formula, symmetry, system, functional, remark, result
Sn2ReHfS8, No. 12, -, PBEsol, -, density of states within about 0.4 eV of the Fermi level 0.487 states/eV per atom; shear modulus (Hill average) 23.06 GPa; Young's modulus (Hill average) 56.86 GPa; Poisson's ratio (Hill average) 0.233; longitudinal speed of sound in a polycrystal 3.528 km/s; transverse speed of sound in a polycrystal 2.082 km/s
Sn3CoRe2, No. 65, -, r2SCAN, -, density of states within about 0.4 eV of the Fermi level 0.848 states/eV per atom
RhTa, No. 123, -, MS-B86bl, -, density of states within about 0.4 eV of the Fermi level 0.751 states/eV per atom
Zn2Au2YCa, No. 12, -, r2SCAN, -, density of states within about 0.4 eV of the Fermi level 0.571 states/eV per atom; highest zone-centre vibration of the computed cell 191.8 cm⁻¹
WNb3O8, No. 221, "+2.4% strain along [111], no Poisson relaxation", vdW-DF-cx, -, "density of states within about 0.4 eV of the Fermi level 1.096 states/eV per atom; energy relative to the unstrained cell 5.868 meV/atom; uniaxial stress, positive in tension 8.290 GPa"
Cd2Sn4SeTe5, No. 156, -, PBEsol, -, density of states within about 0.4 eV of the Fermi level 0.213 states/eV per atom; shear modulus (Hill average) 20.55 GPa; Young's modulus (Hill average) 54.38 GPa; elastic constant C11 79.97 GPa; elastic constant C12 34.54 GPa; elastic constant C13 41.76 GPa
Nb7TaHf, No. 8, -, PBEsol, -, density of states within about 0.4 eV of the Fermi level 1.385 states/eV per atom; highest zone-centre vibration of the computed cell 193.3 cm⁻¹; energy of mixing from Ta2Nb7 and Hf2Nb7 in the C2/m structure 5.427 meV/atom
Au3O2, R-3m, -, AM05, -, density of states within about 0.4 eV of the Fermi level 0.440 states/eV per atom
Ir2Fe5CrN2, No. 139, -, r2SCAN, doubtful: two programs disagree under PBEsol, density of states within about 0.4 eV of the Fermi level 0.650 states/eV per atom
PtNiRh4La2B2, No. 139, -, LDA, -, density of states within about 0.4 eV of the Fermi level 0.229 states/eV per atom
La6GaFeO2, Fm-3m, -, PBEsol, not the ground state, density of states within about 0.4 eV of the Fermi level 1.052 states/eV per atom; spin polarisation near the Fermi level -20.40 %; shear modulus (Hill average) 31.96 GPa; Young's modulus (Hill average) 83.61 GPa; highest zone-centre vibration of the computed cell 385.8 cm⁻¹; largest spin moment on one atom 3.155 μB
CuMnNi2, No. 15, -, r2SCAN, not the ground state, density of states within about 0.4 eV of the Fermi level 0.691 states/eV per atom; spin polarisation near the Fermi level -49.79 %; highest zone-centre vibration of the computed cell 297.1 cm⁻¹; largest spin moment on one atom 3.732 μB
Ni3Co3Nb2, No. 21, -, MS0, -, density of states within about 0.4 eV of the Fermi level 0.544 states/eV per atom; spin polarisation near the Fermi level -24.76 %; largest spin moment on one atom 1.590 μB
Co4WMoAl6, No. 139, fixed Ti6MoWCo4 cell, revTPSS, -, density of states within about 0.4 eV of the Fermi level 0.660 states/eV per atom; spin polarisation near the Fermi level 9.91 %; largest spin moment on one atom 0.520 μB
Ir2RuVO8, No. 71, -, PBEsol, -, density of states within about 0.4 eV of the Fermi level 0.516 states/eV per atom; spin polarisation near the Fermi level 16.23 %; largest spin moment on one atom 0.446 μB
Ga3Ti4Y4Ge, No. 107, -, r2SCAN, -, density of states within about 0.4 eV of the Fermi level 0.879 states/eV per atom; spin polarisation near the Fermi level -4.85 %; largest spin moment on one atom 0.823 μB
Mg4Sr2Ba2SiGe3, No. 107, -, optB88-vdW, -, density of states within about 0.4 eV of the Fermi level 0.157 states/eV per atom
EuLaPo2, No. 123, -, PBEsol+U, -, density of states within about 0.4 eV of the Fermi level 0.470 states/eV per atom; spin polarisation near the Fermi level 6.95 %; largest spin moment on one atom 6.750 μB
NbCa5O6, No. 12, +2.4% [100] uniaxial strain, HLE17, -, density of states within about 0.4 eV of the Fermi level 0.553 states/eV per atom
Ga3K3S3Te2Se, No. 157, -, rVV10, -, density of states within about 0.4 eV of the Fermi level 0.785 states/eV per atom
BaPtSnSi2, I4mm, -, mBEEF, -, density of states within about 0.4 eV of the Fermi level 0.321 states/eV per atom; energy of mixing from BaPtSn3 and BaPtSi3 in the I4mm structure 55.39 meV/atom
dicalcium cuprate (Ca2CuO3), No. 71, -, WC, -, density of states within about 0.4 eV of the Fermi level 0.136 states/eV per atom
Cu3PtLa2, No. 25, -, r2SCAN+rVV10, -, density of states within about 0.4 eV of the Fermi level 0.604 states/eV per atom
ZrTiAs, I4/mmm, -, LDA, -, density of states within about 0.4 eV of the Fermi level 0.641 states/eV per atom